{"formula": "Mg3Sc4Al", "sg": "P4/mmm", "xc": "LDA", "density of states within about 0.2 eV of the Fermi level [states/eV per atom]": 0.972}
{"formula": "In2PSb", "sg": "R3m", "xc": "MACE-MPA-0 (machine-learned potential)", "formation energy [eV/atom]": -0.12}
{"formula": "RuW3CN3", "sg": "P-6m2", "case": "on the lattice of NbW3CN3", "xc": "HSE12", "computed band gap [eV]": 0.00}
{"formula": "PtGeSe", "sg": "Pca21", "xc": "r2SCAN", "remark": "without LO-TO splitting", "highest zone-center phonon frequency [cm-1]": 260}
{"formula": "Ba3GaO5", "sg": "I4/mcm", "xc": "MACE-MPA-0 (machine-learned potential)", "volume [Å³/atom]": 18.1}
{"formula": "YPdCu4", "sg": "R3m", "case": "on the lattice of YPdAu4", "xc": "r²SCAN-L", "density of states within about 0.2 eV of the Fermi level [states/eV per atom]": 0.531}
{"formula": "La5LuIn2N2", "sg": "I4/mmm", "xc": "LDA", "density of states within about 0.2 eV of the Fermi level [states/eV per atom]": 0.540}
{"formula": "Cd2Hg3S3Se2", "sg": "Imm2", "xc": "GW (G0W0@r²SCAN)", "remark": "doubtful: differences from other cells or methods may come from unequal k-meshes, smearings or other settings", "computed band gap [eV]": 0.37}
{"formula": "Ba3Cu2Cd2As4", "sg": "P-3m1", "xc": "r2SCAN", "hole mass (harmonic mean over directions) [m_e]": 0.132, "shear modulus (Hill average) [GPa]": 33.41, "Young's modulus (Hill average) [GPa]": 83.02, "elastic constant C11 [GPa]": 105.6, "elastic constant C12 [GPa]": 32.95}
{"formula": "Sr4O2IBr3", "sg": "Cm", "xc": "PBEsol", "bulk modulus [GPa]": 33}
{"formula": "V3PdCu", "sg": "I4mm", "xc": "PET-OMat-S (machine-learned potential)", "lowest optical phonon at the zone centre (negative if imaginary) [cm⁻¹]": 125.5}
{"formula": "Sn7Ge", "sg": "I-42m", "xc": "r2SCAN", "density of states within about 0.2 eV of the Fermi level [states/eV per atom]": 0.482}
{"formula": "V6MoW3", "sg": "Amm2", "xc": "optB88-vdW", "remark": "doubtful: it includes the strain energy of another functional's geometry", "energy of mixing from V3W2 and V3Mo2 in the I4/mmm structure [meV/atom]": 0.862}
{"formula": "NbGa", "sg": "Cmcm", "case": "-1% biaxial strain in the (010) plane", "xc": "HSEsol", "volume [Å³/atom]": 15.8}
{"formula": "In4AlAs5", "sg": "I-4", "xc": "PET-OMat-S (machine-learned potential)", "volume [Å³/atom]": 28.3}
{"formula": "K6O2S", "sg": "P-31m", "xc": "LDA", "remark": "without LO-TO splitting", "highest zone-center phonon frequency [cm-1]": 315}
{"formula": "InSc", "sg": "P4/mmm", "xc": "r2SCAN", "remark": "doubtful", "mean Fermi velocity [10⁵ m/s]": 3.217}
{"formula": "Na2HgTe2", "sg": "I4/mmm", "xc": "PBEsol", "computed band gap [eV]": 0.86}
{"formula": "Rb4SeTe", "sg": "R-3m", "xc": "RPA@r²SCAN", "formation energy [eV/atom]": -1.23}
{"formula": "AgGaCl4", "sg": "I-4", "xc": "LDA", "remark": "doubtful: it relaxed to a cell whose proportions differ from the given one's by over 8%", "mean electron effective mass [m_e]": 0.41}
{"formula": "Pb2ZrTiO6", "sg": "Cm", "case": "(010) biaxial strain, ε = -1.5%", "xc": "r2SCAN", "volume [Å³/atom]": 13.5}
{"formula": "HgSnAsSb", "sg": "R3m", "xc": "r2SCAN", "volume [Å³/atom]": 31.9}
{"formula": "MgHgTeSe", "sg": "Pmm2", "xc": "PET-MAD-S 1.6 (machine-learned potential)", "highest zone-centre vibration of the computed cell [cm⁻¹]": 269.7, "energy of mixing from MgHgTe2 and MgHgSe2 in the P-4m2 structure [meV/atom]": 14.08}
{"formula": "MnAl", "sg": "Pm-3m", "case": "+1.6% biaxial strain parallel to (110), zero out-of-plane strain", "xc": "rSCAN", "net magnetic moment [μB/atom]": 1.72}